r²SCAN gives monoclinic LaB5O9 (lanthanum pentaborate) in P2_1/c, #14 (at 600 K) a frequency at which the normalised accumulated lattice thermal conductivity reaches 50% of 68 cm^-1 and a frequency at which the normalised accumulated lattice thermal conductivity reaches 90% of 558 cm^-1. r2SCAN+rVV10 predicts that orthorhombic RbEuSiS4 in P2_12_12_1, #19 (at 600 K) has a frequency at which the normalised accumulated lattice thermal conductivity reaches 50% of 29 cm^-1 and a frequency at which the normalised accumulated lattice thermal conductivity reaches 90% of 62 cm^-1. r²SCAN predicts that orthorhombic Zr2Se in Pnnm, #58 (at 600 K) has a frequency at which the normalised accumulated lattice thermal conductivity reaches 50% of 69 cm^-1 and a frequency at which the normalised accumulated lattice thermal conductivity reaches 90% of 143 cm^-1. r²SCAN predicts that monoclinic ZrMo2O8 (zirconium(IV) molybdate) in C2/c, #15 (at 600 K) has a frequency at which the normalised accumulated lattice thermal conductivity reaches 50% of 89 cm^-1 and a frequency at which the normalised accumulated lattice thermal conductivity reaches 90% of 678 cm^-1. r²SCAN predicts that hexagonal YF3 (yttrium(III) fluoride) in P6_3/m, #176 (at 300 K) has a frequency at which the normalised accumulated lattice thermal conductivity reaches 50% of 70 cm^-1 and a frequency at which the normalised accumulated lattice thermal conductivity reaches 90% of 187 cm^-1. r²SCAN gives trigonal MnFeGe in P-3m1, #164 (at 600 K) a frequency at which the normalised accumulated lattice thermal conductivity reaches 50% of 79 cm^-1 and a frequency at which the normalised accumulated lattice thermal conductivity reaches 90% of 199 cm^-1. r²SCAN predicts that tetragonal Cs4Pa3O10 in I4/mmm, #139 (at 300 K) has a frequency at which the normalised accumulated lattice thermal conductivity reaches 50% of 58 cm^-1 and a frequency at which the normalised accumulated lattice thermal conductivity reaches 90% of 260 cm^-1. r2SCAN+rVV10 predicts that hexagonal K6MnTe4 in P6_3mc, #186 (at 300 K) has a frequency at which the normalised accumulated lattice thermal conductivity reaches 50% of 23 cm^-1 and a frequency at which the normalised accumulated lattice thermal conductivity reaches 90% of 63 cm^-1. r²SCAN predicts that perovskite potassium trifluoromagnesate (at 600 K) has a frequency at which the normalised accumulated lattice thermal conductivity reaches 50% of 147 cm^-1 and a frequency at which the normalised accumulated lattice thermal conductivity reaches 90% of 342 cm^-1. r2SCAN+U gives tetragonal Ba2YFe3O8 in P4/mmm, #123 (at 300 K) a frequency at which the normalised accumulated lattice thermal conductivity reaches 50% of 69 cm^-1 and a frequency at which the normalised accumulated lattice thermal conductivity reaches 90% of 313 cm^-1. r²SCAN predicts that tetragonal Ba2HfZrN4 in P4mm, #99 (at 300 K) has a frequency at which the normalised accumulated lattice thermal conductivity reaches 50% of 69 cm^-1 and a frequency at which the normalised accumulated lattice thermal conductivity reaches 90% of 419 cm^-1. r2SCAN+U gives Cr2F5 in C2/c (at 300 K) a frequency at which the normalised accumulated lattice thermal conductivity reaches 50% of 78 cm^-1 and a frequency at which the normalised accumulated lattice thermal conductivity reaches 90% of 383 cm^-1.